DFT results

TiAlCN [#160] by PET-MAD-S 1.6 (machine-learned potential) (remark: without LO-TO splitting) -> maximum zone-center phonon frequency (no LO-TO splitting) 806 cm^-1
AlCu2Ag2 [#160], +1.2% uniaxial strain along [0001] by DFT-PBEsol (remark: doubtful: the k-mesh, or the interpolation on it, may be too coarse) -> electronic density of states near the Fermi level (within about 0.2 eV) 0.280 states/eV per atom
cubic MoPbO3 by PET-OMat-S (machine-learned potential) -> Hill shear modulus 42.21 GPa, Young's modulus (Voigt–Reuss–Hill average) 116.1 GPa, single-crystal elastic constant C11 197.9 GPa, single-crystal elastic constant C12 133.7 GPa, single-crystal elastic constant C44 50.69 GPa, polycrystalline Poisson's ratio ν (Hill average) 0.375
Al5GaP6 [#8], +3% biaxial strain in the (100) plane by DFT-PBEsol -> volume 21 Å3/atom